Computed values

When an interstitial H atom paired with F at the O position (H_i–F_O) in monoclinic zirconium oxide (charge +1, spin 1/2, on the O site with 3 Zr at a mean 2.09 Å, about C1 symmetry, nucleus: Zr with 7 O at 2.08 to 2.25 Å, 3.25 Å from the atom with the most spin) is calculated with PBEsol on HSE06 geometries (remark: hardly checked against measurements for such a metal; this charge is never the stable one; the orbital term is left out, and may be large; the isotropic part lacks core polarization), the axial ⁹¹Zr hyperfine coupling b (A∥ = a + 2b) is -5.16 MHz.